[r2SCAN meta-GGA] Pd4Pt2Si3 [Amm2, #38] (remark: doubtful): density of electronic states g(E) within roughly 0.4 eV on either side of the Fermi level = 0.196 states/eV per atom
[DFT (PBEsol)] AgZr3 [P4/mmm, #123], substitutional Sc impurity at the Zr site (Sc_Zr) (site 1 of 2), under -1% of biaxial strain in the (001) plane, 8.33% Sc: density of electronic states g(E) within roughly 0.4 eV on either side of the Fermi level = 1.250 states/eV per atom
[DFT (PBEsol)] V5B2Si [Fmmm, #69]: density of electronic states g(E) within roughly 0.4 eV on either side of the Fermi level = 0.471 states/eV per atom
[DFT (PBEsol)] FeSi-type CrSi, neutral H in an interstitial position (H_i), 32-atom cell: density of electronic states g(E) within roughly 0.4 eV on either side of the Fermi level = 0.956 states/eV per atom, spin polarization ratio near the Fermi energy = 2.94 %, highest spin magnetic moment among all atomic sites = 0.130 μB
[DFT (PBE)] RhLi4H4 [I4/m, #87], substitutional F impurity at the H site (F_H), 1 in 16: density of electronic states g(E) within roughly 0.4 eV on either side of the Fermi level = 0.137 states/eV per atom
[DFT (PBEsol)] Al4Ba [I4/mmm, #139], substitutional K impurity at the Ba site (K_Ba), 1 in 5: density of electronic states g(E) within roughly 0.4 eV on either side of the Fermi level = 0.280 states/eV per atom
[DFT (PBE)] TiPO4 [Cmcm], Ge substituting for P, 16.7% Ge: density of electronic states g(E) within roughly 0.4 eV on either side of the Fermi level = 0.212 states/eV per atom
[r2SCAN meta-GGA] NiCoHfSi2 [I-4m2, #119]: density of electronic states g(E) within roughly 0.4 eV on either side of the Fermi level = 0.411 states/eV per atom, spin polarization ratio near the Fermi energy = 4.46 %, highest spin magnetic moment among all atomic sites = 0.839 μB